First-principles data

## KBiCrCl₆ (C2/c, No. 15)
r²SCAN+U+rVV10 results
mean Bader effective charge Q_B of K: 0.87 e
mean Bader effective charge Q_B of Bi: 1.76 e
mean Bader effective charge Q_B of Cr: 1.40 e
mean Bader effective charge Q_B of Cl: -0.67 e

## Hf₄Ti₃ (P6₃/m, No. 176)
DFT-r2SCAN results
mean Bader effective charge Q_B of Hf: -0.28 e
mean Bader effective charge Q_B of Ti: 0.38 e

## Ba₂Pd₅In₄ (Fmmm, No. 69)
DFT-r2SCAN results
mean Bader effective charge Q_B of Ba: 1.29 e
mean Bader effective charge Q_B of Pd: -0.72 e
mean Bader effective charge Q_B of In: 0.25 e

## C₆Te₂F₁₂ (P2₁/c, No. 14)
r²SCAN+rVV10 results
mean Bader effective charge Q_B of C: 1.11 e
mean Bader effective charge Q_B of Te: 0.73 e
mean Bader effective charge Q_B of F: -0.68 e

## MnFe₂Zn (P4/mmm, No. 123)
DFT-r2SCAN results
mean Bader effective charge Q_B of Mn: 0.22 e
mean Bader effective charge Q_B of Fe: -0.05 e
mean Bader effective charge Q_B of Zn: -0.13 e

## La₃CuN (P4/mbm, No. 127)
r²SCAN+rVV10 results
mean Bader effective charge Q_B of La: 1.16 e
mean Bader effective charge Q_B of Cu: -1.65 e
mean Bader effective charge Q_B of N: -1.83 e

## NbWCo (Fddd, No. 70)
DFT-r2SCAN results
mean Bader effective charge Q_B of Nb: 0.90 e
mean Bader effective charge Q_B of W: 0.08 e
mean Bader effective charge Q_B of Co: -0.98 e

## MgPd8In2 (C2/m)
DFT-r2SCAN results
mean Bader effective charge Q_B of Mg: 1.61 e
mean Bader effective charge Q_B of Pd: -0.39 e
mean Bader effective charge Q_B of In: 0.77 e

## Mg₈Au₂In (C2/m, No. 12)
DFT-r2SCAN results
mean Bader effective charge Q_B of Mg: 1.32 e
mean Bader effective charge Q_B of Au: -3.87 e
mean Bader effective charge Q_B of In: -2.84 e

## KCuPO₄ (potassium copper phosphate) (P2₁, No. 4)
r²SCAN+U results
mean Bader effective charge Q_B of K: 0.88 e
mean Bader effective charge Q_B of Cu: 1.28 e
mean Bader effective charge Q_B of P: 3.86 e
mean Bader effective charge Q_B of O: -1.50 e

## Hg3TeCl4 (Pbca)
r²SCAN+rVV10 results
mean Bader effective charge Q_B of Hg: 0.62 e
mean Bader effective charge Q_B of Te: 0.28 e
mean Bader effective charge Q_B of Cl: -0.54 e

## CaMg₂In₅ (I4/mmm, No. 139)
DFT-r2SCAN results
mean Bader effective charge Q_B of Ca: 1.31 e
mean Bader effective charge Q_B of Mg: 1.43 e
mean Bader effective charge Q_B of In: -0.83 e